Computed values

## Y2ScTiGe2 (Cm)
r2SCAN results
rigidity modulus: 57 GPa
Young's modulus (Y): 140 GPa

## ScAsS3 (Pnma, No. 62)
HSE06 results
ΔEf: -1.10 eV per atom

## NaAgGeF6 (P-31c, No. 163)
r2SCAN results
stabilisation energy of the self-trapped hole relative to the delocalised hole: 1.48 eV
separation between the STH level and the top of the valence band: 3.14 eV

## kyawthuite (bismuth antimonate) (C2/c, No. 15)
QSGW with the vertex results
vertex-corrected QSGW band gap: 5.23 eV
vertex-corrected QSGW direct band gap: 5.36 eV

## MoTeO6 (Pc, No. 7)
r2SCAN results
net spin moment: 0.00 μB/atom

## TcAlSi (I4mm)
r2SCAN results
net spin moment: 0.00 μB/atom

## (0001) Mg8Hg4Ti8O11 surface (P-3m1, No. 164)
r2SCAN results
remark: on (0001), next to Hg
energy barrier for dissociating gaseous H2 on the surface (r²SCAN): 2.04 eV
ETS(H2 dissociation, r²SCAN): 2.04 eV
dissociative chemisorption energy of H2 with fragments on neighbouring sites at the r²SCAN level: 1.74 eV

## Ba5Sc2Nb3Te5 (I4/mmm, No. 139)
PBEsol results
rigidity modulus: 19 GPa
Young's modulus (Y): 50 GPa

## CsTh2As3 (P-3m1, No. 164)
rev-vdW-DF2 results
V/N: 32.5 Å³/atom

## AgHg2GaTe4 (I-42m, No. 121), interstitial hydrogen atom (H(i))
the study of a defect (r²SCAN, against HSE06's band edges) results
defect formation energy E_f (EF at midgap, most favorable chemical potentials): 1.28 eV

## Co2TiSi4O12 (P-1, No. 2)
r²SCAN+U+rVV10 results
remark: the magnetic order is undecided
maximum magnetic moment on an individual atom: 2.57 Bohr magnetons
magnetization: 0.31 T
FM stabilisation energy against the most favourable competing order: 0.0 meV per magnetic atom

## Ba2MoO4 (I4/mmm, No. 139), nonmagnetic calculation
r²SCAN+rVV10 results
V/N: 15.3 Å³/atom

## Rb11Al10Si10 (I4/m, No. 87)
r²SCAN+rVV10 results
ΔEf: -0.08 eV per atom

## CoPt2 (P63mc)
PBEsol results
maximum magnetic moment on an individual atom: 1.98 Bohr magnetons
magnetization: 0.00 T
abs(P(EF)): 0.00 %
FM stabilisation energy against the most favourable competing order: -11 meV per magnetic atom

## RuTeSe (P213, No. 198)
QSGW results
theoretical bandgap: 1.15 eV

## WCo7 (P-6m2, No. 187)
r2SCAN results
density: 11.17 g/cc
decomposition energy ΔEd (compound minus competing phases): 161 meV/atom
cohesive energy (E_coh): 4.97 eV per atom
density of states at the Fermi level: 0.96 per eV per atom